First-principles data

| Formula | Symmetry | Method | Result |
|---|---|---|---|
| K3NdAs2S8 | C2/c, monoclinic | r2SCAN+rVV10 | C44 8.0 GPa; C55 14.0 GPa; C66 9.5 GPa; C15 4.0 GPa; C25 2.2 GPa; C35 10.2 GPa |
| Zr6Bi2P | P-62m, hexagonal | r2SCAN | minimum Zr–P interatomic distance 2.66 Å; minimum Zr–Bi interatomic distance 3.01 Å |
| K4CdV5O15Cl | P4, tetragonal | r2SCAN | E(VB) − E(VB−1) 0.00 eV |
| Co4GaSe8 | F-43m, cubic | r2SCAN | compression modulus 71 GPa |
| PbYF5 | C2/c | r2SCAN shifted to the HSE06 gap | refractive index in the long-wavelength limit 1.70; high-frequency relative permittivity 2.89; optical constant n at 589 nm 1.72; birefringence in the long-wavelength limit 0.018; Δn at 589 nm 0.018; Abbe coefficient 52 |
| NaUI4 | C2/m, monoclinic | r2SCAN+rVV10 | spin splitting between the valence band edges 1.94 eV; CBM offset between the two spin channels 0.62 eV |
| Cs3AcNb2O8 | P-3m1, trigonal | r2SCAN | DOS effective mass md* of the conduction band 1.6 m0; NC (300 K) 5.1e+19 cm^-3; spacing of the two lowest CBs 0.00 eV; effective hole mass 7.4 m0; density of states effective mass of holes 13 m0; effective density of states in the valence band at 300 K 1.2e+21 cm^-3 |
| SrMgSnCl6 | P42nm, tetragonal | r2SCAN+rVV10 | calculated VBM–CBM gap 4.1 eV |
| Fe3Si | P63/mmc, hexagonal | r2SCAN | Re(ε) at 633 nm 2.0; optical dielectric constant (imaginary part, 633 nm) 25 |
| Tl5FeBr8 | I-4, tetragonal | r2SCAN+U+rVV10 | net magnetization 0.0 Bohr magnetons per atom |
| Sc6BiAs2Te3 | C2/m | r2SCAN | average imaginary part of the interband relative permittivity (800–2500 nm) 15 |
| C12H16ClCuN4O5 | P-1, triclinic | r2SCAN+rVV10 | number of electrons in occupied 2p states per C atom 2.8; carbon 2p band centre (filled states only, valence band top at zero) -4.92 eV; number of electrons in occupied 2p states per O atom 4.6; oxygen 2p band centre (filled states only, valence band top at zero) -4.21 eV; number of electrons in occupied 3p states per Cl atom 1.4; chlorine 3p band centre (filled states only, valence band top at zero) -8.22 eV |
| Ti5Mo2Rh | Pbam | r2SCAN | Bader volume averaged over Ti sites 11.2 Å³; Bader volume averaged over Mo sites 23.5 Å³; Bader volume averaged over Rh sites 23.8 Å³ |
| CsCuZn2Cl6 | C2/c, monoclinic | HSE06 | calculated smallest direct band-gap energy Eg,dir 4.10 eV; calculated energy gap including spin-orbit interaction 4.08 eV |
| CsKAuF6 | Cm, monoclinic | r2SCAN | Bader volume averaged over Cs sites 31.0 Å³; Bader volume averaged over K sites 21.1 Å³; Bader volume averaged over Au sites 13.2 Å³; Bader volume averaged over F sites 15.4 Å³ |
| Tl8HgO4 | C2/m, monoclinic | HSE06 | calculated VBM–CBM gap 0.1 eV |
| KCoZrS3 | P21/m, monoclinic | r2SCAN | electric field gradient Vzz at K -1.33 ×10²¹ V/m²; EFG asymmetry (K) 0.36; K quadrupolar coupling constant CQ (absolute value) 1.93 MHz; highest K NQR frequency 0.987 MHz; electric field gradient Vzz at Co 2.05 ×10²¹ V/m²; EFG asymmetry (Co) 0.29 |
| Cu2HfIn | Fm-3m, cubic | r2SCAN | V/N 16 Å3/atom |
| HgBeTe2 | Pmc21, orthorhombic | r2SCAN+rVV10 | Bader volume averaged over Hg sites 28.2 Å³; Bader volume averaged over Be sites 3.2 Å³; Bader volume averaged over Te sites 40.1 Å³ |
| Sc3Rh3Ge2As | P-62m, hexagonal | r2SCAN | lightness in the CIE L*a*b* color space 72; CIELAB a* 2; CIE b* -5; chroma (C*ab) 5 |
| LaRhAgSn2 | P4/nmm | r2SCAN | λ at the reflectance dip 400 nm; dip reflectance 36 % |
| NbCo2Ir | P4/mmm, tetragonal | r2SCAN | Nb 4d PDOS at EF (states/eV/Nb atom) 0.17; Co 3d PDOS at EF (states/eV/Co atom) 0.76; Ir 5d PDOS at EF (states/eV/Ir atom) 0.36 |
| NaLi2SbBr6 | R3 | r2SCAN+rVV10 | effective hole mass parallel to the ab plane 2.2 m0; hole effective mass along the c axis 6.4 m0 |
| La2SeF4 | P42/mnm, tetragonal | HSE06 | calculated VBM–CBM gap 4.6 eV |